Simulation summary

Q: What does HSE06 give for O on C's site with added H near the interface of nitrided SiO2 on the polar faces of 4H-SiC (6.8 Å into 4H-SiC from interface 1, Si face (0001) of 4H-SiC against nitrided SiO$_2$) (remark: one site in one model; the passivant doesn't stay bonded at the defect)?
A: The net magnetic moment (spin only) in charge state +3 is 0.00 μ_B.

Task: estimate the r2SCAN result for an H atom (neighbours Ga at 1.64 Å (which has 4 O), In at 1.96 Å (4 O); nearest O at 2.54 and 2.55 Å) at an O vacancy holding one H (charge +1; as H on metal; the missing O was bonded to 1 In and 2 Ga; nearest metals Ga at 1.9 Å, In at 2.2 Å, Ga at 2.3 Å, Ga at 3.1 Å and Ga at 3.7 Å) in non-crystalline In-Ga oxide of metal composition In:Ga = 1:2 (remark: such values missed their lab check, which had only other elements; a learned potential made the glass).
Answer: quadrupolar coupling C_Q(²H) 0.091 MHz and EFG asymmetry parameter η 0.02

Task: estimate the HSE06 on r2SCAN+rVV10 geometries result for Sr/Nb co-doped orthorhombic Pbcn HfO$_2$ with 3.12% Sr and 6.25% Nb on the cation sites (unstressed, disorder represented by a single Hf$_{29}$Nb$_2$SrO$_{64}$ quasirandom cell) (remark: not checked against measurements).
Answer: calculated E$_{gap}$ (counting any defect levels) 5.1 eV

Task: estimate the result of a collision-limit estimate on PBE0-D3(BJ) for the gas-phase reaction Rh(Me-amd)3 → Rh(Me-amd)2 + Me-amd (Me-amd: N,N'-dimethylacetamidinato) (remark: not checked against measurements).
Answer: upper bound on log10(k∞/s⁻¹) at 300 °C -0.5 and upper bound on log10(k∞/s⁻¹) at 400 °C 2.6

Q: What does PBE0-D3(BJ) on r2SCAN+rVV10 geometries give for the reaction As-Se + HF → As-F + H-Se of one molecule with one As-Se bond in a-As$_2$Se$_3$ (representative scissile bond of 2.4 Å, attacked As center 3-fold coordinated by Se, departing Se 2-fold by As with a bond angle of 100°) (remark: not checked against measurements; a learned potential made the glass)?
A: The reactant complex energy with respect to the isolated molecule and the empty glass is -0.34 eV.

Q: What does ωB97M(2) with measured sublimation enthalpies give for the reaction Ni(Me-amd)2(g) + 3 chd(g) → Ni(s) + 3 C6H6(g) + 2 C2H4(g) + 4 HCN(g) + 6 H2(g) (Me-amd: N,N'-dimethylacetamidinate, chd: 1,3-cyclohexadiene) (remark: the same calculation in ωB97M-V missed its lab check)?
A: The enthalpy change of the reaction at 298 K is 5.17 eV.

Q: What does HSE06-D3(BJ)//r2SCAN+rVV10 give for a neutral B atom on Al's site in clean (110)-oriented AlAs surface (1.36 nm² surface cell) (remark: r2SCAN+rVV10 missed its lab check)?
A: The segregation energy from the sixth atomic layer to the top atomic layer, negative if favourable is -0.32 eV, the E$_{seg}$ (layer 6 → layer 2), negative if favorable is -0.08 eV, the energy change on moving the atom from the sixth layer to the third layer is -0.04 eV and the segregation energy from the sixth to the fourth atomic layer, negative if favourable is -0.03 eV.

Task: estimate the RPBE on r2SCAN+rVV10 geometries result for FE PbTiO$_3$ (tetragonal, P4mm, (001) orientation) between the Ru-terminated faces of two RuAl(001) electrodes shorted together (16 cation planes, TiO$_2$/PbO terminated (bottom/top), CsCl-type RuAl electrodes strained to the film, abrupt monodomain model, P pointing toward the top interface) (remark: not checked against measurements; the electrode is strained by up to 8.0%).
Answer: normal component of the electric field within the film (negative if directed against the polarisation) -0.7 MV/cm